Calculated properties

r2SCAN predicts that Ni substituting for Ru at the coincidence interface of RuAl(110) with N-terminated TiN(111) (substituting on the most compressed Ru site, one solute atom per 1.64 nm², matched at 13:21 surface cells, rotated by 11.3°, TiN strained by 1.7% and -1.2%) (remark: not checked against measurements; an idealized interface, with no sites tried inside the TiN) has a segregation energy from a substitutional site in bulk RuAl (negative if bound) of 0.20 eV. RPBE predicts that Si substituting for Ru at the Σ7 (321)[-111] symmetric tilt grain boundary in CsCl-type RuAl (one solute atom per 1.00 nm²) (remark: not checked against measurements) has a segregation energy from a substitutional site in bulk RuAl (negative if bound) (most stable site) of -0.98 eV.